Computed values

We ran DFT-PBEsol on InCd2AgSe4 (Cm, monoclinic) and found that its heat of formation is -0.5 eV per atom. When ScZrNi4Ga2 (P-6m2) is calculated with MACE-MPA-0 (machine-learned potential), the bulk modulus is 133 GPa. We ran PBEsol+D3(BJ) on Li3BrICl (Cc, monoclinic) (remark: doubtful: it includes the strain energy of another functional's geometry) and found that its enthalpy of mixing ΔH_mix from the Imm2 end members Li3BrI2 and Li3BrCl2 is 4.596 meV atom⁻¹. We ran DFT-PBEsol on RhMo2 (Fd-3m, cubic) and found that its electronic density of states near the Fermi level (within about 0.2 eV) is 0.675 states/eV per atom. When Au2AgPd6Mg3 (C2/m, monoclinic) is calculated with r²SCAN+D3(BJ), the electronic density of states near the Fermi level (within about 0.4 eV) is 0.394 states/eV per atom and the enthalpy of mixing ΔH_mix from the P4/mmm end members MgPd2Ag and MgPd2Au is -1.067 meV atom⁻¹. When Rb5KO2Te (P4/mmm) is calculated with LAK, the me* is 0.38 m_e. We ran PET-MAD-S 1.6 (machine-learned potential) on Au2HPS4 (P1) and found that its bulk modulus is 6 GPa. When AuLaOS (Cmme, orthorhombic) is calculated with hybrid DFT (HSE06), the calculated direct gap Eg,dir is 1.707 eV. When Zn2Ag2Y (I4/mmm, tetragonal) (ε_biax = +2.4% in the (110) plane, all other strains zero) is calculated with hybrid DFT (HSE06), the electronic density of states near the Fermi level (within about 0.2 eV) is 0.461 states/eV per atom, the E_strained − E_unstrained is 12.14 meV atom⁻¹ and the ⟨σ∥⟩ (tension positive) is 3.815 GPa. When ordered Mg0.4Cd0.2Zn0.4O (R3m, rhombohedral) is calculated with hybrid DFT (HSE06), the calculated direct gap Eg,dir is 2.409 eV and the directional harmonic mean hole mass ⟨1/mh*⟩⁻¹ is 1.353 m_e. When In5AlAs6 (P-31m, trigonal) is calculated with PBEsol+D3(BJ), the cell volume per atom is 21 Å^3/atom. We ran DFT (r2SCAN) on Sr2BaGa (P4mm) and found that its heat of formation is -0.2 eV per atom. We ran MACE-MPA-0 (machine-learned potential) on Ir2MoTi3 (Cmmm, orthorhombic) (under biaxial strain of +1% in the (001) plane) and found that its cell volume per atom is 15 Å^3/atom. When WSe3 (Pm-3m) (+0.8% biaxial strain in the (001) plane) is calculated with r²SCAN+SOC, the cell volume per atom is 30 Å^3/atom. When ordered Sn0.5Ge0.5S0.5Te0.25Se0.25 (Pm, monoclinic) is calculated with rev-vdW-DF2, the heat of formation is -0.4 eV per atom. When V2TiSiC4 (P3m1, trigonal) is calculated with vdW-DF-C09, the electronic density of states near the Fermi level (within about 0.2 eV) is 0.380 states/eV per atom. We ran hybrid DFT (HSE06) on MgGaZn2Li (I-4m2, tetragonal) (remark: without LO-TO splitting) and found that its highest optical phonon frequency at Γ is 266 1/cm. We ran DFT-PBEsol on AgGa5S4Se4 (P-42m) and found that its heat of formation is -0.6 eV per atom. When MgAu2Al (P63/mmc) is calculated with SOGGA, the electronic density of states near the Fermi level (within about 0.2 eV) is 0.211 states/eV per atom. When ordered W0.25Mo0.75N (P3m1, trigonal) is calculated with PET-OMat-S (machine-learned potential), the Voigt–Reuss–Hill shear modulus is 58.75 GPa, the Hill Young's modulus EH is 164.2 GPa, the single-crystal elastic constant C11 is 309.6 GPa, the single-crystal elastic constant C12 is 206.8 GPa, the single-crystal elastic constant C13 is 223.6 GPa and the single-crystal elastic constant C33 is 597.8 GPa. We ran PET-MAD-S 1.6+D3(BJ) (machine-learned potential) on La2SSe2 (Immm, orthorhombic) and found that its heat of formation is -2.3 eV per atom. When Sn2ZrS4Se2 (P3m1, trigonal) (-3% strain applied along the [11-20] axis) is calculated with HSE06+D3(BJ), the calculated electronic band gap is 0.8 eV. When GeSe2 (I4/mcm) is calculated with DFT-PBEsol (remark: doubtful: differences from other cells or methods may come from unequal k-meshes, smearings or other settings), the softest optical mode frequency at q = 0 (negative if unstable) is -71.12 1/cm. We ran DFT-PBEsol on ZnK2MgH5F (I4mm, tetragonal) and found that its polycrystalline shear wave velocity is 3.096 km s⁻¹ and its elastic Debye temperature θD is 444.7 K.